Computed values

rhombohedral Sb2Te3 / r2SCAN+rVV10 / incompressibility: 31 GPa; vs observed: bulk modulus = 44.8 GPa (single crystal)
monoclinic SbAsSeS2 (space group #14) / r2SCAN+D4 / incompressibility: 18 GPa
triclinic PdPt3Sn4S4 (space group #1) / r2SCAN+rVV10 / incompressibility: 126 GPa
rhombohedral CeGdSb2 (space group #166) / DFT (r2SCAN) / incompressibility: 56 GPa